Computed values

PBEsol predicts that GeSiAs$_2$O (010) (Cc) (12.7 Å thick film) has a mean nearest-neighbour (NN) spacing of 1.986 angstrom, a distance between the top and bottom atomic planes of the slab of 10.63 angstrom and a shortest interatomic distance of 1.643 angstrom.